MgFeSn4 in I4/mcm by r²SCAN => shear modulus G 37 GPa, tensile modulus 91 GPa
FeNi5Al2 in Cmmm by r²SCAN => shear modulus G 88 GPa, tensile modulus 229 GPa
sapphire (alumina) by r²SCAN => shear modulus G 165 GPa, tensile modulus 407 GPa; vs observed: shear modulus 152 GPa (corundum, ceramic, 99.5% purity), Young's modulus 400 GPa (corundum)
Mg5Ag3 in Im-3m by r²SCAN => shear modulus G 31 GPa, tensile modulus 79 GPa
NaCd3O4 in Cmmm by r²SCAN => shear modulus G 43 GPa, tensile modulus 115 GPa
Ti5Co2Zn4 in Pbam by r²SCAN => shear modulus G 75 GPa, tensile modulus 189 GPa
Mg3In2S6 in R3 by r²SCAN => shear modulus G 17 GPa, tensile modulus 45 GPa
PbAu3O6 in R-3 by r²SCAN => shear modulus G 16 GPa, tensile modulus 45 GPa
NbRuP in Pnma by r2SCAN+rVV10 => shear modulus G 129 GPa, tensile modulus 333 GPa
Rb2Sn(SeO4)2 in R-3m by r²SCAN => shear modulus G 21 GPa, tensile modulus 54 GPa
Ti2PdCu2 in Immm by r²SCAN => shear modulus G 52 GPa, tensile modulus 140 GPa
ErPdGa2 in Cmcm by r²SCAN => shear modulus G 57 GPa, tensile modulus 146 GPa
SrMg9Zn2 in I4_1/amd by r²SCAN => shear modulus G 31 GPa, tensile modulus 74 GPa
PtSe in P4_2/mmc by r2SCAN+rVV10 => shear modulus G 23 GPa, tensile modulus 66 GPa
Ti3GeO8 in P2/m by r²SCAN => shear modulus G 126 GPa, tensile modulus 321 GPa
Y3GaN2 in P63/mmc by r2SCAN+rVV10 => shear modulus G 76 GPa, tensile modulus 187 GPa
Ba4BiFeO8 in Cmmm by r²SCAN => shear modulus G 48 GPa, tensile modulus 125 GPa
ZnZr8N4 in I4/m by PBEsol => shear modulus G 64 GPa, tensile modulus 168 GPa
CaSiH in R-3m by r²SCAN => shear modulus G 45 GPa, tensile modulus 107 GPa
Nd8Cr7RuO24 in P-1 by r2SCAN+U => shear modulus G 88 GPa, tensile modulus 228 GPa
CaPt3Ga2 in P6/mmm by r²SCAN => shear modulus G 74 GPa, tensile modulus 191 GPa
PdAg7 in Fm-3m by r2SCAN+rVV10 => shear modulus G 38 GPa, tensile modulus 104 GPa
V7Sn in I4/mmm by PBEsol => shear modulus G 55 GPa, tensile modulus 151 GPa
MgPuO4 in Cmmm by r²SCAN => shear modulus G 64 GPa, tensile modulus 166 GPa